First-principles data

- monoclinic Al5Sb2PAs2 (Cm): HSE06@PBE calculated energy band gap 1.59 eV
- BiSb3S3Te3 (Cm), sheet, 1 layer: PBE+D3(BJ) cleavage energy 0.45 J/m2
- Nb2O5 (Pbam): GGA-PBEsol E_form -2.69 eV atom⁻¹ [measured: Nb2O5 (high-temperature form, P2/m): formation enthalpy = -454 kcal/mol (298 K)]
- Al2PAs (R3m), (11-20) surface, 11.9 Å film: PBE+D3 calculated energy band gap 1.12 eV
- monoclinic ordered ZnTe0.5Se0.5 (Cm): GGA-PBEsol ρ 5.597 g/cm³, average nearest-neighbor distance ⟨dNN⟩ 2.487 Å, unit-cell parameter a 13.71 Å, lattice parameter b 4.144 Å, unit-cell edge length c 7.160 Å, β angle of the conventional unit cell 100.2 degrees
- hexagonal Gd2O3 (P-3m1), (0001) surface, 11.7 Å film: r²SCAN (remark: doubtful: it includes the strain energy of another functional's geometry) surface energy per unit area 0.87 J/m2
- trigonal AlInCO (P3m1), (11-20) face, 3.5 Å film: GGA-PBEsol average nearest-neighbor distance ⟨dNN⟩ 1.887 Å, film thickness measured between the outermost atomic centers 2.550 Å, shortest interatomic distance 1.777 Å
- monoclinic Sc3GaBAl3N8 (Pm): r²SCAN mean bond length at the Ga site for 4-fold coordination 1.927 Å, mean bond length at the B site for 4-fold coordination 1.797 Å
- FePd2Ni4 (C2/m), (100) surface, 12.7 Å film: GGA-PBEsol average nearest-neighbor distance ⟨dNN⟩ 2.463 Å, film thickness measured between the outermost atomic centers 12.06 Å, shortest interatomic distance 2.408 Å
- trigonal SnGe2Si9 (P31m): GFN1-xTB (tight binding) bulk modulus K 82 GPa
- tetragonal TaMoCuAl5 (P4/mmm), substitutional Sn impurity at the Al site (next to 6 Al, 2 Cu, 2 Mo and 2 Ta), 1 in 20: revTPSS DOS near EF (about ±0.4 eV) 0.306 states/eV per atom
- MnPO4 (Cmcm): GGA-PBE unit-cell parameter a 5.288 Å, lattice parameter b 7.804 Å, unit-cell edge length c 6.516 Å, ρ 3.703 g/cm³, average nearest-neighbor distance ⟨dNN⟩ 1.604 Å, mean bond length at the P site for 4-fold coordination 1.554 Å [measured: MnPO4 (purpurite, Pnma): density = 3.4 g/cm³]
- orthorhombic TaVNbWO8 (Imm2), (100) face, 10.0 Å film: GGA-PBEsol work function φ 4.00 eV
- CeIr2P2 (P4/nmm), (100) surface, 6.2 Å film: PET-OMat-S (machine-learned potential) surface energy per unit area 1.19 J/m2
- monoclinic As2Se3 (C2/m), 2D sheet, 4 layers: PBE+D3(BJ) average nearest-neighbor distance ⟨dNN⟩ 2.534 Å, vertical height h between the lowest and highest atoms 25.61 Å, avg. interlayer spacing 6.606 Å
- CuPt-ordered Ga0.5Al0.5As, (11-20) face, 12.0 Å film: HSE06@PBE calculated energy band gap 1.55 eV